r²SCAN+rVV10 run on RuTh₅Sb₃(10-10) surface in P6₃/mcm, #193 finished: work function = 3.77 eV